1. CO4Sn(100) surface (I-4, #82), 7.3 Å thick film: DFT-PBE ionization potential 7.97 eV
2. magnesium germanium nitride(11-20) surface (P3m1, #156), 4.9 Å thick film: DFT-PBE ionization potential 5.23 eV